Computed values

Ta3NbW2 (P4/mmm); DFT-LDA; calculated energy band gap: 0.00 eV
CsRb2VO4 (I-42m), at 2.5 GPa; HSE06 hybrid DFT; calculated Eg (direct): 5.450 eV
Ag₄GeS₄Se₂Si (Cm, No. 8); DFT (PBEsol); formation energy per atom: -0.26 eV atom⁻¹
YGaCO (R-3m); DFT (PBEsol); static relative permittivity: 20.4